DFT-r2SCAN gives an SnS-type monolayer of SnSiSSe (Si and S above, Sn and Se below) (relaxed from a polar start) (remark: not checked against measurements; another form is lower than the polar one) a VBM relative to the vacuum level above of -5.703 eV and a vacuum-aligned CBM (top-side vacuum reference) of -4.715 eV. r2SCAN with semicore states predicts that a Zn atom (bonded to 4 O at 1.93 to 2.01 Å) in amorphous Ga-Zn oxide (Ga:Zn = 1:5) (defect-free, quenched sample 3) (remark: such values missed their lab check; a learned potential made the glass) has a ⁶⁷Zn NMR quadrupolar coupling parameter C_Q of 15.9 MHz. DFT-r2SCAN gives an O atom (bonded to 4 Zn; 3.16 Å from the defect) at an O vacancy (charge +2; the missing O was bonded to 2 In and 2 Zn; nearest metals Zn at 2.3 Å, Zn at 2.4 Å, In at 2.4 Å, In at 2.7 Å and Zn at 2.9 Å) in amorphous In-Zn oxide (In:Zn = 1:5) (remark: such values missed their lab check; a learned potential made the glass) a nuclear quadrupole coupling constant C_Q of ¹⁷O of 2.99 MHz and a quadrupolar asymmetry of 0.84. binary-encounter-Bethe (BEB) theory on G0W0 levels//ωB97X-D3(BJ) predicts that gaseous SnCl3(NEtMe) (name: trichloro(ethylmethylamido)tin) (remark: not checked against measurements) has a total electron-impact ionization cross section Q_ion(10 eV) of 0.0948 Å², a total electron-impact ionization cross section Q_ion(12 eV) of 0.421 Å², a total electron-impact ionization cross section Q_ion(15 eV) of 3.15 Å², a total electron-impact ionization cross section Q_ion(20 eV) of 8.96 Å², a total electron-impact ionization cross section Q_ion(30 eV) of 17.1 Å² and a total electron-impact ionization cross section Q_ion(50 eV) of 23.4 Å². optB88-vdW//rev-vdW-DF2 predicts that the formation of CH3CH(CH3)O* and H* from CH3CH(CH3)OH* on the Mo(110) slab with EtCp preadsorbed at a surface density of 2.3 nm⁻² (1.75 nm² of surface per periodic cell) (remark: the same calculation in rev-vdW-DF2 missed its lab check on clean surfaces' barriers; any barrier to entering the layer is left out) has an energy of the activated complex relative to the reactant in the gas phase of -0.44 eV. ωB97M-V/SMD//B3LYP-D4 gives the aqueous cleavage of the Ge-Ge bond of Ge(OGeH3)3-GeH3 (a cluster model of germanium under its native oxide) by HF (extra explicit waters: 3, etchant: 1 M, mechanism: associative) (remark: this method missed its lab check; the change with temperature is unreliable; ωB97M-V's barriers for Ge and SiGe are far above those from measured etch rates) a ΔG‡(80 °C, largest rise from reactants or any earlier minimum) of 167.6 kJ/mol and a decadic logarithm of the Eyring–Polanyi rate per bond in s⁻¹ at 80 °C with etchant at 1 mol dm⁻³ of -11.9. r2SCAN+rVV10 predicts that an unsupported (0001)-oriented slab of 4 cation layers from the P-3m1 hexagonal polymorph of La2O3 (indexed on a 3.9 × 3.9 × 6.1 Å cell, 2×2 supercell, 3 O per face each replaced by 2 F, per 53 Å² cell) (remark: not checked against measurements; the film left that phase as it relaxed, and what it became depends on the search; the phase may yet survive in DFT; the k-mesh can miss a band edge) has a two-surface average ionization energy (IE) of 6.04 eV, an electron affinity averaged over both surfaces of 1.42 eV and a calculated energy band gap (counting any surface states) of 4.63 eV. harmonic transition-state theory on rev-vdW-DF2 predicts that the reaction NiCl2* + H* → NiCl* + HCl* on Si-terminated NiSi2(111) precovered with 7.8 H per nm² (1.15 nm² cell) (remark: this method missed its lab check on clean surfaces' barriers; an adsorbed state may be short-lived; the layer rearranges into a higher form than its reference, and a lower one may exist) has a log10 of the reverse rate constant in s⁻¹ at 300 °C, per site at unit coverages of 5.2. DFT-PBEsol gives the Co adatom on pseudomorphic 2 ML Ni/Ru(0001) (remark: the same calculation in r2SCAN+rVV10 missed its lab check on metal adatoms; it's partly embedded in the top layer; the added element's arrangement is assumed) an adsorption energy relative to the free atom (negative = bound) of -5.274 eV. HSE06 ΔSCF on r2SCAN+rVV10 geometries gives an N atom (in a molecule with no bond to the surface; bonded to N and 2 C; accepting an H bond from O) of intact adsorbed Me2NNH2 on α-cristobalite SiO2(101) with 4.9 single silanols per nm² (coverage 0.61 per nm²) (remark: its lab check passed, but had no case like this) an EB(N 1s) (adsorbate-free surface E_vac = 0, calibrated to one experimental line) of 406.60 eV. rev-vdW-DF2 predicts that the band of the rock of GeH3 bonded to Si (mixed with the motion of the slab's own bonds; 4 modes per cell) at the reacting site after the step Ge2H6(g) → GeH3* + GeH3* (at two top atoms that face each other across a trough (bare Si and bare Si)) on otherwise H-covered Si(110) (1.3 nm² cell) (remark: not checked against measurements; the product may have lower forms; less sure, as it couples to atoms that were held) has an IIR per cell (E ⊥ surface) of 1.7 km/mol. HSE06 on r2SCAN geometries predicts that a Ga atom (bonded to 4 O; 3.19 Å from the defect) at an O vacancy holding one H (charge +1; as H on metal; the missing O was bonded to 3 Ga; nearest metals Ga at 1.8 Å, Ga at 2.1 Å, Ga at 2.4 Å, Ga at 3.2 Å and Ga at 3.5 Å) in amorphous form of Ga2O3 (remark: such values missed their lab check; a learned potential made the glass) has a ⁷¹Ga QCC (C_Q) of 16.5 MHz. DFT-HSE06 gives a pair made of a substitutional Al atom and a substitutional N atom in Ge (germanium) (at the measured lattice, charge -1, spin 1/2, about Cs symmetry, nucleus: Ge with 4 Ge at 2.44 to 2.45 Å, 2.45 Å from the atom with the most spin, mean of 2 alike) (remark: this charge is never the stable one; the isotropic part lacks core polarization) an isotropic hyperfine coupling A_iso of the ⁷³Ge nucleus of -5.68 MHz and an anisotropic ⁷³Ge hyperfine coupling constant b (A∥ = a + 2b) of -2.00 MHz. PBEsol ΔSCF on r2SCAN+rVV10 geometries gives an F atom (bonded to Si) of intact adsorbed SiF2 on hydroxylated monoclinic HfO2(-111), with 2.3 terminal OH and 2.3 bridging OH per nm² (coverage 0.76 per nm²) (remark: its lab check passed, but had no case like this) an EB(F 1s) (adsorbate-free surface E_vac = 0, calibrated to one experimental line) of 691.06 eV. HISS predicts that a-InGaZnO4 with interstitial F (site where it relaxes to a fluoride ion in the -1 charge state, F coordinated to two Zn (2.01, 2.10 Å) and one In (2.27 Å), Fermi level at the CBM, referenced to ½F2) (remark: a learned potential made the glass; not checked against measurements; one site in one model; includes a lasting rearrangement of the glass) has a formation energy of the defect in the -1 charge state of -3.75 eV. r2SCAN+rVV10 predicts that a 6-atom Ti cluster on β-Si3N4(10-10) with 4.5 NH2 and 4.5 NH per nm² (lowest form found, unreacted with the surface) (remark: this method missed its lab check; may include a change of the surface itself; rests on an intact structure that is metastable against reacting with the surface) has a binding energy per atom relative to isolated adatoms (positive = bound) of 1.51 eV, a reaction energy for cluster(N) → cluster(N−1) + isolated adatom, all adsorbed of 2.07 eV, an E_form per atom (vs. bulk metal) of 1.89 eV, a per-atom atomisation energy of the adsorbed cluster into gas-phase atoms, leaving the clean slab of 2.99 eV, a ΔE of fission into supported clusters of size 4 and 2 of 2.79 eV and a ΔE of fission into supported clusters of size 3 and 3 of 2.27 eV. RPBE//rev-vdW-DF2 predicts that SiH3Cl* → SiH2Cl* + H*, Ni/Si-terminated NiSi(111), 1.9 Me-amd nm⁻² precoverage (1.54 nm² cell, Me-amd: N,N'-dimethylacetamidinate) (remark: an adsorbed state may be short-lived; the layer rearranges into a higher form than its reference, and a lower one may exist; the search may have missed a lower arrangement of the layer; the barrier may be too low, as DFT didn't follow the whole path; getting through the layer probably has a higher barrier) has a barrier height from the adsorbed reactant to the transition state of 0.15 eV. r2SCAN with HSE06 band edges gives interstitial Ag in rhombohedral aluminum trifluoride (remark: a lower state may be missing; the carriers may be the host's own; a charge may not be stable; a further charge may be stable) a most positive stable charge of 2 e. HSE06 on r2SCAN+rVV10 geometries predicts that Ce-substituted Pbca Hf0.5Zr0.5O2 (antipolar orthorhombic), Ce/(all cations) = 12.5% (Hf14Zr14Ce4O64 SQS supercell, one configuration, matched to the polar phase's (001) plane at +2% biaxial strain, own lowest-energy orientation) (remark: not checked against measurements) has a total energy difference with respect to the Pca2_1 ferroelectric film of -1.4 meV per formula unit. PBEsol on r2SCAN+rVV10 geometries gives a metal–ferroelectric–metal stack (P4mm BaTiO3 (001) film, VN (001) electrodes, short-circuited) (16-cation-plane film ending in TiO2 below and BaO above, B1 VN in-plane strained to match the film, abrupt monodomain model) (remark: not checked against measurements; carriers spilled into the film in r2SCAN+rVV10, so barriers and fields reflect a pinned band edge, not the interface; such voltages were far off in lab checks, mostly with the wrong sign) a Vbi at D = 0 (top electron barrier minus bottom) of -0.11 V. PBEsol on r2SCAN geometries predicts that a Ti vacancy (in the electrode's outer plane; nearest its centre are N at 2.1 Å, N at 2.2 Å and N at 2.2 Å) in a stack of amorphous SiO2 between TiN(001) electrodes with 1.7 more O per nm² (remark: atoms' shifts narrowly missed their lab check; one small model of the interface) has an initial-state Ti 2p BE with the defect minus that without it, for one atom 3.0 Å from the defect center of 0.10 eV, an initial-state O 1s BE with the defect minus that without it, for one atom 3.4 Å from the defect center of 0.01 eV, an initial-state O 1s core-level shift (CLS) in binding energy due to the defect for a single atom at 3.5 Å from its centre (lower in value of 2 inequivalent sites there) of -0.29 eV, a defect-induced O 1s BE shift without final-state effects (one atom 3.5 Å from the defect center, higher signed value of the 2 site types there) of -0.08 eV and an initial-state N 1s BE with the defect minus that without it, for one atom 3.5 Å from the defect center of 0.01 eV. r2SCAN (VASP) predicts that C substituting for As at the (111) coherent twin boundary in BAs (boron monoarsenide) (F-43m, No. 216) (rotational twin, defect charge q = -1) has a Bader charge of C at the site nearest the fault plane of -2.0 e, a minimum C–B separation for the site nearest the fault plane of 1.720 Å, a distance of the C atom from its nominal position when occupying the site nearest the fault plane of 0.01 Å, a Q_Bader(C), far from the fault of -2.0 e, a d_min(C–B) far from the fault of 1.724 Å and a distance of the C atom from its ideal site in the bulk-like region far from the fault of 0.00 Å. PBEsol ΔSCF on r2SCAN geometries gives an Al atom (bonded to 5 O at 1.75 to 1.99 Å; bonded to the added O; 3.8 Å into the amorphous Al2O3 from the electrode's outer plane) at interstitial O (2.0 Å into the amorphous Al2O3 from the electrode's outer plane) in a stack of amorphous Al2O3 sandwiched between TaN(001) electrodes with 4.8 additional O atoms/nm² (remark: atoms' shifts narrowly missed their lab check; one small model of the interface; the stack has a lower, rebuilt form; includes a wider rearrangement of the stack; atoms move off their sites; the shift's zero is unsure by a few tenths of an eV; the frozen core made Al's shifts 12% off in test molecules) a ΔEB(Al 2p) relative to the mean EB 3 to 5.5 Å from the metal in amorphous Al2O3 without the defect of -0.71 eV, an Al 2p initial-state BE shift relative to the average for atoms between 3 and 5.5 Å from the metal in pristine amorphous Al2O3 of -0.73 eV and a total minus initial-state Al 2p binding-energy shift, both referenced to the average 3–5.5 Å from the metal in amorphous Al2O3 without the defect of 0.02 eV. DFT-PBEsol gives a single Nb adatom at a B step (with a triangular microfacet) of Ti(0001) (remark: the same calculation in r2SCAN+rVV10 missed its lab check on metal adatoms; the adatom is metastable, as it's lower once it enters or rearranges the surface; the program warned about an electronic state) an E_ads at the step foot (vs. free atom, negative = bound) of -7.282 eV. PBEsol on HSE06 geometries gives N on O's site next to a vacancy of Y in cubic Y2O3 (Ia-3) (charge 0, spin 1, on the Y site with 6 O at a mean 2.28 Å, about C1 symmetry, nucleus: Y with 5 O at 2.16 to 2.29 Å and 1 N at 2.70 Å, 2.7 Å from the atom with the most spin) (remark: the isotropic part lacks core polarization) a ⁸⁹Y isotropic hyperfine coupling constant of -6.36 MHz and an anisotropic ⁸⁹Y hyperfine parameter b (A∥ = a + 2b) of -1.25 MHz. ωB97M-V/SMD//B3LYP-D4 with 12 explicit outer waters gives the aqueous-phase conversion of [Sr(C2H7O7P2)(H2O)6]⁺ to [Sr(C2H6O7P2)(H2O)5] with release of H2O and H⁺ (ligand, in any protonation state: 1-hydroxyethane-1,1-diphosphonate) (remark: this method missed its lab check; the method's mean absolute error on like measurements is 1.6 log units) a −log Ka at 25 °C of 2.1 and a standard reaction Gibbs energy at 25 °C of 12.2 kJ/mol. LAK on r2SCAN geometries gives an In atom (bonded to 6 O at 2.11 to 2.34 Å) in amorphous In-Ga-Zn oxide (In:Ga:Zn = 5:1:3) (defect-free, quenched sample 5) (remark: such values missed their lab check, which had only other elements; a learned potential made the glass) a quadrupole coupling constant C_Q of ¹¹⁵In of -113 MHz. r2SCAN+rVV10//rev-vdW-DF2 predicts that the reaction Cu(hfac)2* → Cu(CF3C(O)CC(CF3)O)(hfac)* + H* on Al-terminated θ-CuAl2(001) precovered with 2.7 C2H5 per nm² (1.83 nm² cell, hfac: hexafluoroacetylacetonate) (remark: the same calculation in rev-vdW-DF2 missed its lab check on clean surfaces' barriers; the surface itself rearranges; it may split as it lands; a lower path, on which other bonds change too, may exist; further bonds break past the saddle) has a barrier height from the adsorbed reactant to the transition state of 2.96 eV. r2SCAN ΔSCF on HSE06 geometries predicts that a Zn atom (bonded to 4 O at 1.93 to 2.15 Å; 3.7 Å from the defect's centre; 1.1 Å into the amorphous InGaZnO4 from the interface) at an O vacancy with added H (charge +3; 2.4 Å into the amorphous InGaZnO4 from the interface) in a stack of a-SiO2 on a-InGaZnO4 (model 2) (remark: atoms' shifts narrowly missed their lab check; one small model of the interface; includes a wider rearrangement of the stack; an unsure alignment; atoms move off their sites; the passivant doesn't stay bonded at the defect) has an EB − ⟨EB⟩ for Zn 2p (average taken inside the amorphous InGaZnO4 without the defect) of 0.46 eV. RPBE predicts that In diffusion along the Σ11 (113)[1-10] symmetric tilt grain boundary in fcc Cu (remark: the same calculation in r2SCAN missed its lab check) has a Q ∥ [1-10] (incl. any defect formation) of 1.15 eV, a Q ∥ [33-2] (incl. any defect formation) of 1.47 eV, an activation energy in the easiest direction minus the bulk value of -0.32 eV and a Qgb − Qv + E_seg (minimum over directions, E_seg < 0 for segregation) of -0.62 eV. DFT-r2SCAN gives a pair made of Ge replacing Al and Hf replacing Al in AlN (aluminium nitride) (in the q = -2 charge state) (remark: such values missed their lab check) an initial-state N 1s BE shift vs. pristine bulk (one atom, 4.2 Å from defect center) of -1.37 eV and an initial-state N 1s BE shift vs. pristine bulk (one atom, 4.3 Å from defect center) of -1.37 eV. PBEsol on HSE06 geometries gives a pair made of C replacing O and C replacing O in m-zirconium oxide (charge +1, spin 1/2, on the O site with 3 Zr at a mean 2.09 Å and the O site with 3 Zr at a mean 2.09 Å, about C1 symmetry, nucleus: O with 4 Zr at 2.16 to 2.28 Å, 2.97 Å from the atom with the most spin) an isotropic part of the ¹⁷O hyperfine tensor of -3.04 MHz, an A_dip(¹⁷O) (A∥ = A_iso + 2A_dip) of -3.42 MHz, a CQ(¹⁷O) of 0.51 MHz and a Voronoi spin population of the atom of 0.027 electrons.